First-principles data

formula	case	functional	remark	shortest distance from the molecule's Al to an inhibitor's H [Å]	height of the precursor's Al above the undisturbed layer's top heavy atom [Å]	net Bader charge of the adsorbed molecule [e]
Mo(110) (clean surface)	AlCl3 adsorbed on a full inhibitor layer of butanethiol (bound by BuSH → C4H9S* + ½ H2; 5.9 per nm²), less one molecule per cell,, 1.54 nm² supercell	r2SCAN+rVV10	it binds more strongly between the inhibitors	2.02	1.6	0.01
Cu(111) (clean surface)	trihydrido(trimethylamine)aluminium adsorbed on a full inhibitor layer of butanethiol (bound by BuSH → C4H9S* + ½ H2; 6.1 per nm²), less one molecule per cell,, 1.48 nm² supercell	r2SCAN+rVV10	it binds more strongly between the inhibitors	2.70	1.0	0.02